DFT results

formula & symmetry & case & theory & result \\
\hline
HfTi$_{3}$O$_{8}$ & P2, no. 3 & (001) plane strained biaxially by +3% & r²SCAN & distance from oxygen to the furthest atom in its first coordination sphere 2.221 Å; lattice strain Δd/d$_{0}$ of the (001) planes -2.492 % \\
GeSiO4 & Cmmm & -1% uniaxial strain along [100] & PBE & distance from oxygen to the furthest atom in its first coordination sphere 1.950 Å; mean ε$_{trans}$ 0.120 % \\
LaLuTa$_{2}$O$_{8}$ & C2, no. 5 & (100) plane strained biaxially by -3.6% & PBEsol & distance from oxygen to the furthest atom in its first coordination sphere 1.956 Å; lattice strain Δd/d$_{0}$ of the (100) planes 2.899 % \\
Cd$_{2}$Mn$_{3}$O$_{8}$ & C2/m, no. 12 & (010) plane strained biaxially by +1.5% & LDA & distance from oxygen to the furthest atom in its first coordination sphere 1.951 Å; lattice strain Δd/d$_{0}$ of the (010) planes -1.103 % \\
monoclinic hafnium oxide & - & (010) plane strained biaxially by -1.5% & PBE & distance from oxygen to the furthest atom in its first coordination sphere 2.253 Å; lattice strain Δd/d$_{0}$ of the (010) planes 1.182 % \\
trititanium pentoxide & C2/m, no. 12 & (100) plane strained biaxially by -1% & r²SCAN & distance from oxygen to the furthest atom in its first coordination sphere 2.181 Å; lattice strain Δd/d$_{0}$ of the (100) planes 1.225 % \\
Pb$_{2}$ZrSnO$_{6}$ & Cm, no. 8 & (001) plane strained biaxially by +2.4% & PBEsol & distance from oxygen to the furthest atom in its first coordination sphere 2.304 Å; lattice strain Δd/d$_{0}$ of the (001) planes -1.937 % \\
strontium hafnate & Imma, no. 74 & (001) plane strained biaxially by +1.5% & PBE & distance from oxygen to the furthest atom in its first coordination sphere 2.126 Å; lattice strain Δd/d$_{0}$ of the (001) planes -0.965 % \\
Ge$_{2}$N$_{2}$O & Cmc2$_{1}$, no. 36 & (001) plane strained biaxially by +1.5% & PBE & distance from oxygen to the furthest atom in its first coordination sphere 1.799 Å; lattice strain Δd/d$_{0}$ of the (001) planes -0.324 % \\
Ca2WMoO8 & C2 & -0.5% biaxial strain in the (010) plane & PBE & distance from oxygen to the furthest atom in its first coordination sphere 1.930 Å; lattice strain Δd/d$_{0}$ of the (010) planes 0.795 % \\
KLaHf$_{2}$O$_{6}$ & Amm2, no. 38 & at 8 GPa & PBEsol & distance from oxygen to the furthest atom in its first coordination sphere 2.060 Å; ΔV/V$_{0}$ -4.389 % \\
HfZrO4 & P21 & +3.6% biaxial strain in the (010) plane & PBEsol & distance from oxygen to the furthest atom in its first coordination sphere 2.333 Å; lattice strain Δd/d$_{0}$ of the (010) planes -2.990 % \\
NbMoO$_{5}$ & Amm2, no. 38 & - & PBE & distance from oxygen to the furthest atom in its first coordination sphere 2.095 Å \\
Zr$_{4}$O$_{7}$Te & Pmm2, no. 25 & - & PBEsol & distance from oxygen to the furthest atom in its first coordination sphere 2.244 Å \\
Bi$_{4}$O$_{4}$SeTe & C2/m, no. 12 & +1.5% uniaxial deformation along [001] & PBE & distance from oxygen to the furthest atom in its first coordination sphere 2.403 Å; mean ε$_{trans}$ -0.466 % \\
silica & C2/c, no. 15 & (010) plane strained biaxially by +1.6% & PBE & distance from oxygen to the furthest atom in its first coordination sphere 1.639 Å; lattice strain Δd/d$_{0}$ of the (010) planes 0.647 % \\